{"compound": "ordered PtSi0.25Ge0.75", "space_group": "R3, rhombohedral", "method": "DFT-PBE", "volume [Å³/atom]": 16}
{"compound": "In4N2PSb", "space_group": "Cm, monoclinic", "system": "(001) plane strained biaxially by +1%", "method": "BLYP", "density of states within about 0.2 eV of the Fermi level [states/eV per atom]": 0.211}
{"compound": "ZnHg2S2Se", "space_group": "P3m1, trigonal", "system": "-2% uniaxial strain parallel to [1-100]", "method": "DFT-PBE", "mean transverse strain [%]": 0.676}
{"compound": "Pd3Co5", "space_group": "C2/m, monoclinic", "system": "-4.5% [010] uniaxial strain, lateral dimensions fixed", "method": "PET-OMat-S (machine-learned potential)", "energy relative to the unstrained cell [meV/atom]": 28.17, "uniaxial stress, positive in tension [GPa]": -16.91}
{"compound": "Ta2NbVSi2", "space_group": "Amm2, orthorhombic", "system": "under 6 GPa pressure", "method": "DFT-PBEsol", "density of states within about 0.2 eV of the Fermi level [states/eV per atom]": 0.519}
{"compound": "AlBiO3", "space_group": "R3c, rhombohedral", "system": "under 5 GPa pressure", "method": "DFT-PBEsol", "elastic constant C33 [GPa]": 264.7, "elastic constant C44 [GPa]": 86.34, "Poisson's ratio (Hill average)": 0.264, "longitudinal speed of sound in a polycrystal [km/s]": 5.729, "transverse speed of sound in a polycrystal [km/s]": 3.242, "elastic Debye temperature [K]": 487.9}
{"compound": "ScInN2", "space_group": "R-3m", "method": "DFT-r2SCAN", "mean electron effective mass [m_e]": 0.73}
{"compound": "Pt2Hg2O7", "space_group": "Fd-3m", "system": "-1% uniaxial strain along [001]", "method": "PET-OMAD-S (machine-learned potential)", "energy relative to the unstrained cell [meV/atom]": 0.722, "uniaxial stress, positive in tension [GPa]": -1.932}
{"compound": "VF2Cl", "space_group": "P4/mmm, tetragonal", "system": "(110) plane strained biaxially by +1.5%", "method": "DFT-PBE", "density of states within about 0.2 eV of the Fermi level [states/eV per atom]": 0.866, "mean Fermi velocity [10⁵ m/s]": 1.617, "spin polarisation near the Fermi level [%]": 100, "largest spin moment on one atom [μB]": 1.810, "energy relative to the unstrained cell [meV/atom]": 3.548, "mean in-plane stress, positive in tension [GPa]": 1.842}
{"compound": "Al3P2As", "space_group": "I-4m2, tetragonal", "method": "DFT-PBE", "formation energy [eV/atom]": -0.6}
{"compound": "wurtzite GaN", "lab value": "band gap = 3.4 eV (wurtzite, at Γ)", "method": "rSCAN", "theoretical smallest direct gap [eV]": 2.119}
{"compound": "PbGe", "space_group": "F-43m, cubic", "method": "MS2", "bulk modulus [GPa]": 43}
{"compound": "ordered Sn0.5Ge0.5O", "system": "free-standing 2D crystal, uniaxially strained by +2.4% along a shortest lattice vector, transverse dimensions unchanged", "method": "DFT-PBEsol", "theoretical band gap [eV]": 2.8}
{"compound": "L12 Ag3Mg", "method": "SCAN", "remark": "doubtful: it includes the strain energy of another functional's geometry", "formation energy [eV/atom]": -0.1}
{"compound": "WC-type VN", "space_group": "P-6m2", "lab value": "VN (NaCl type, Fm-3m): band gap = 0 eV (a metal, no gap)", "method": "RPBE", "theoretical band gap [eV]": 0.0}
{"compound": "NiCo2Ta3Si3", "space_group": "P3m1, trigonal", "method": "DFT-r2SCAN", "density of states within about 0.2 eV of the Fermi level [states/eV per atom]": 0.387}